With optB86b-vdW, we obtain for a bilayer of GaSe-type In2SeTe (Se-In-In-Te from the bottom) in AbbA BccB stacking (sites lettered from the bottom, anions in capitals) (remark: not checked against measurements) an Ev vs. top-surface vacuum level of -5.252 eV and a CBM energy referenced to the top-surface vacuum level of -4.472 eV.
Calculations on the Si–Al complex (SiHf–AlSi) in hafnon (HfSiO4) (charge 0, spin 1/2, about C1 symmetry, nucleus: O with 1 Si at 1.78 Å and 1 Al at 1.87 Å, with the most spin) with r²SCAN on HSE06 geometries (remark: a lower, rearranged state exists) yield a ¹⁷O CQ of 9.39 MHz and an atomic spin population (Voronoi partitioning) of 0.499 electrons.
With r2SCAN, we obtain for an In atom (bonded to 5 O and 2 H; to 6 O without the defect; 2.31 Å from the defect) at an O vacancy holding two H (charge 0; as two H on metals; the missing O was bonded to 2 In and 2 Ga; nearest metals Ga at 1.8 Å, In at 2.3 Å, Ga at 2.5 Å, In at 2.6 Å and Ga at 3.5 Å) in amorphous indium-gallium oxide (3:1 In:Ga) (remark: not checked against measurements; a learned potential made the glass; with the core hole its sign may differ) an initial-state chemical shift of the In 1s binding energy from its mean in the defect-free film of 0.16 eV and an In 1s binding energy shift without final-state effects, relative to the same atom in the absence of the defect of 0.39 eV.
Calculations on the etch step (*Si)2(*SiCl)SiCl + CF3(g) → (*Si)(*SiCl)SiCl(CF3) + *Si• (CF3• breaking the Si-Si back bond) on Cl/Si(100)-(2×1) with Cl-Si-Si-Cl dimers (lateral cell size: 1.18 nm²) with r²SCAN+rVV10 yield an interatomic distance between the newly bonded Si and C atoms in the product of 1.97 Å.
Calculations on an O atom (bonded to 4 In at 2.10 to 2.61 Å) in amorphous indium-zinc oxide (2:1 In:Zn) (defect-free, melt-quenched sample 8) with HSE06 on r²SCAN geometries (remark: such values missed their lab check; a learned potential made the glass) yield a ¹⁷O quadrupole coupling constant (C_Q) of -1.98 MHz.
Calculations on the etch step (*C)2(*CH)CH + HF(g) → (*C)2(*CH)CF + H2(g) (HF replacing H) on (2×1)-reconstructed diamond(100), dimer atoms each terminated by one H (lateral cell size: 1.01 nm²) with r²SCAN+rVV10 yield an interatomic distance between the newly bonded C and F atoms in the product of 1.40 Å.
Calculations on the reaction Si-O + H2O → Si-OH + H-O of one molecule with one Si-O bond in non-crystalline TiSi2O6 (attack on the Si of one SiO4 unit, at a 1.64 Å bond selected for a low-lying product, leaving O shared by 1 Si and 1 Ti at an angle of 140°) with r²SCAN+rVV10 (remark: a learned potential made the glass; other bonds change too) yield a ZPE correction to the energy of the unreacted molecule next to the bond (relative to the free gas and bare glass) of 0.13 eV.
Calculations on the reaction (CH3)2NNH2* → N(CH3)2* + NH2* on Rh(111) precovered with 9.9 CO per nm² (1.01 nm² cell) with harmonic transition-state theory on rev-vdW-DF2 (remark: this method missed its lab check on clean surfaces' barriers; the surface itself rearranges; the layer rearranges into a higher form than its reference, and a lower one may exist; the saddle is mainly another motion than the bond's breaking; may be too fast, as any rise to the separated fragments isn't counted) yield a base-10 logarithm of the forward reaction rate constant in s⁻¹ at 200 °C of -2.7, a base-10 logarithm of the forward reaction rate constant in s⁻¹ at 300 °C of 0.3 and a base-10 logarithm of the forward reaction rate constant in s⁻¹ at 400 °C of 2.4.
With r2SCAN, we obtain for Sc on Hf's site next to Y on Hf's site in HfZrO4 [Pc] (polar orthorhombic phase, Hf and Zr in alternate (001) planes, charge 0) a net atomic charge from Bader analysis for one O atom 3.1 Å from the center of the defect of -1.34 e, a net atomic charge from Bader analysis for one O atom 3.3 Å from the center of the defect of -1.31 e, an O Bader charge averaged over 2 atoms located 3.4 Å from the center of the defect of -1.33 e, a net atomic charge from Bader analysis for one O atom 3.8 Å from the center of the defect of -0.74 e, a net atomic charge from Bader analysis for one O atom 3.9 Å from the center of the defect of -1.33 e and a net atomic charge from Bader analysis for one O atom 4.7 Å from the center of the defect of -0.72 e.
Calculations on H interstitial in amorphous In-Al-Zn-O (In:Al:Zn = 3:1:2) (average over sites) with HSE06 (relaxed in HSE06) (remark: a learned potential made the glass; not checked against measurements; the RPA puts such levels lower in energy) yield a charge transition level ε(+1/-1) below the CBM with the -1 state restricted to the hydride of -0.87 eV.
With r²SCAN+rVV10, we obtain for the etch step (*N)2(*NH)SiF + HF(g) + HF(g) → (*N)2SiF2 + *NH2 + HF(g) (HF breaking the Si-N back bond (to *NH), with a second HF as the proton's relay) on a-Si3N4 surface model with 4.3 NH2 sites and 4.3 NH sites per nm² (Si center, neighbors before reaction F (1.61 Å), N (1.70 Å), N (1.78 Å) and N (1.82 Å), scission of the 1.70 Å bond, 1.16 nm² cell) (remark: its edge-sharing tetrahedra may be unusually reactive; one patch of a glass that a learned potential made; one site of one small amorphous model; the path runs on past a lower adduct; the surface is metastable, as it has a lower form) a zero-point energy correction to the reaction energy from separated reactants to separated products of 0.11 eV.
Calculations on a suspended (100)-oriented film, 0.89 nm in thickness, of TaC [Fm-3m, No. 225] (at 300 K, for charge transport in the [001] direction in a slab of 4 atomic planes) with PBEsol on rescaled r²SCAN geometries (remark: not checked against measurements) yield a ballistic conductance divided by width (Gb/W) of 10.5 G₀/nm, a G_ballistic/A of 0.916 ×10¹⁵ S/m², a (G_bal/A)/(G_bal/A)_bulk of 0.963 and a conductivity normalised by its bulk value at the same constant τ of 0.817.
With r2SCAN, we obtain for I-substituted β-Ga2O3 (C2/m, I on O sites, I/(I+O) = 5.56 at.%, 3.2×10²¹ cm⁻³) (periodic neutral dopants, site beside 3 Ga (1 of them tetrahedral), r2SCAN lattice of the undoped material, SOC not included) (remark: not checked against measurements; the valence band edge is ill-defined) a computed ⟨EIB⟩ − EV of the lowest gap impurity band of 0.18 eV, a computed minimum energy of the lowest impurity band in the band gap, measured from the valence band maximum of -0.36 eV, a computed EIB,top − E_VBM for the lowest in-gap impurity band of 0.60 eV, an electron filling of the lowest impurity band in the bandgap of 100 %, an I site-projected fraction of the lowest impurity band in the gap of 33 % and a weight on atoms neighboring I of the lowest impurity band in the band gap of 6 %.
Calculations on a Hg substitutional on Mg (HgMg) in periclase (MgO) (charge state 0) with r2SCAN yield an O Bader charge averaged over 6 atoms located 2.3 Å from the center of the defect of -1.54 e, a Mg Bader charge averaged over 9 atoms located 3.0 Å from the center of the defect of 1.67 e and a Mg Bader charge averaged over 6 atoms located 4.3 Å from the center of the defect of 1.66 e.
With HSE06 on r²SCAN+rVV10 geometries, we obtain for an AbbA BccB In2SSe homobilayer of GaSe-type layers, sequence S-In-In-Se / Se-In-In-S from the bottom up (bottom-up stacking notation, uppercase anions) (remark: not checked against measurements) a computed band gap Eg of 2.0 eV.
Calculations on the gas-phase formation of SiH2(CH3)2 and CH4 from SiH(CH3)3 and H2 by protonolysis with transition-state theory with Eckart tunneling on r²SCAN-D4//ωB97X-D3(BJ) (remark: the same calculation in ωB97M-V missed its lab check on rates) yield a log10 k at 100 °C (high-pressure limit, k in cm³ molecule⁻¹ s⁻¹) of -50.0, a log10 k at 200 °C (high-pressure limit, k in cm³ molecule⁻¹ s⁻¹) of -42.2, a log10 k at 300 °C (high-pressure limit, k in cm³ molecule⁻¹ s⁻¹) of -37.0 and a log10 k at 400 °C (high-pressure limit, k in cm³ molecule⁻¹ s⁻¹) of -33.3.
Calculations on gaseous PbCl4 (name: lead tetrachloride) with binary-encounter-Bethe (BEB) theory on Hartree-Fock orbitals with an ωB97M-V threshold (remark: this method missed its lab check; too low, as an outer core shell is left out) yield a total electron ionization (EI) cross-section maximum of 15.3 Å².
Calculations on Al on Hf's site next to S on O's site in monoclinic HfO2 [P21/c] (charge +3, on the O site with 3 Hf at 2.04 to 2.14 Å, atom: Al with 5 O at 1.83 to 2.00 Å, 1 S at 2.30 Å and 2 Hf at 2.76 to 2.83 Å, part of the defect) with HSE06 ΔSCF on r²SCAN geometries (remark: such values missed their lab check, which had only other elements) yield an Al 2p core-level binding energy shift relative to substitutional Al on the Hf site in charge state -1 of 0.19 eV.
Calculations on interstitial Br (Br_i) in CoAl [Pm-3m, No. 221] (at 1 bar Br2, assuming no compound formation) with PBEsol on rescaled r²SCAN geometries (remark: not checked against measurements; run without spin, though r2SCAN would give the crystal moments; the small cell strains the interstitial, raising its energy) yield a log10 of the equilibrium concentration of dissolved Br in atoms per host atom at 100 °C of -129.7, a log10 of the equilibrium concentration of dissolved Br in atoms per host atom at 400 °C of -73.9 and a log10 of the equilibrium concentration of dissolved Br in atoms per host atom at 800 °C of -48.0.
Calculations on an In atom (bonded to 6 O; to 5 O without the defect; 2.75 Å from the defect) at interstitial H (charge -1; as a hydroxyl; nearest metals Ga at 2.5 Å, Ga at 2.6 Å, Ga at 2.6 Å, In at 2.8 Å and In at 2.8 Å) in amorphous oxide with a metal composition of In:Ga:Zn = 3:2:1 with LAK on r²SCAN geometries (remark: such values missed their lab check, which had only other elements; a learned potential made the glass; it may ionize in a larger cell; metals trap two of the electrons, and in HSE06 such forms are almost never as stable as charge +1; includes a lasting rearrangement of the glass) yield a ¹¹⁵In NQCC (C_Q) of 182 MHz.
With r2SCAN, we obtain for the 9 non-hydroxyl O atoms (those within 4 Å of the defect) at interstitial H (charge -1; as a hydroxyl; nearest metals Zn at 2.4 Å, In at 2.5 Å, Zn at 2.7 Å, In at 2.9 Å and In at 3.0 Å) in amorphous oxide with a metal composition of In:Ga:Zn = 2:1:2 (remark: not checked against measurements; a learned potential made the glass; it may ionize in a larger cell; metals trap two of the electrons, and in HSE06 such forms are almost never as stable as charge +1; without the cell's charged background, about 0.2 eV higher per unit of positive charge) an initial-state contribution to the mean oxygen 1s binding-energy shift from the same atoms in the absence of the defect of -0.10 eV.
Calculations on a shorted FeCAP made of (001)-oriented Pca21 Hf0.5Zr0.5O2 and (111)-oriented, titanium-terminated TiN electrodes (8 cation planes thick, ordered alloy, rock-salt TiN strained to fit the film, abrupt single-domain model, polarization counted from cubic fluorite, with Ti in place of all the outermost cations at its top interface) with LDA on r²SCAN+rVV10 geometries (remark: not checked against measurements; sensitive to spin; electrons in the film probably pin an interface's barrier; such voltages were far off in lab checks, mostly with the wrong sign) yield a built-in potential at zero displacement field (top minus bottom electron barrier) of 0.37 V.
Calculations on the TS of the protolysis IrF6(g) + PH3(g) → Ir(PH2)F5(g) + HF(g) (quartet path, step 1 of 2) with ωB97X-D3(BJ) yield a H–F distance (bond formed in the reaction) of 1.02 Å and a hydrogen-fluorine bond order from Mayer analysis for the bond that the reaction forms of 0.69.
With r2SCAN, we obtain for GaSb (F-43m) with 6.25% of the Ga atoms replaced by Zn (1.1×10²¹ cm⁻³) (periodically repeated neutral impurity, at the pure host's r2SCAN+rVV10 lattice constants, SOC not included) (remark: not checked against measurements) a hole–dopant coupling strength (RMS matrix element × cell volume, Δk = 0.73 Å⁻¹, 0.32 eV from the VBM) of 64 eV Å³.